| Crystal | Space group | System | Theory | Remark | Normalized ideal shear strength τ_max/G |
|---|---|---|---|---|---|
| ruthenium oxide RuO2 | P42/mnm | rutile-type structure, in shear on (010) along [001], other stresses relaxed | r²SCAN | this method missed its lab check; run without spin, though a magnetic state lies lower at the highest stress; in r2SCAN an instability sets in before the peak | 0.234 |